According to MACE-MPA-0 (machine-learned potential), Ag9Cu (P4/m) has an elastic constant C44 of 41.76 GPa, a Poisson's ratio (Hill average) of 0.361, a longitudinal speed of sound in a polycrystal of 3.494 km/s, a transverse speed of sound in a polycrystal of 1.629 km/s and an elastic Debye temperature of 210.4 K.